Calculated properties

## K2CdGeS4 (space group I-42m)
HSE06 hybrid DFT results
calculated direct band gap: 3.84 eV

## Sc$_{2}$Ni$_{3}$B$_{6}$ (space group Cmmm)
r2SCAN meta-GGA results
G: 149 GPa
elastic modulus (E): 363 GPa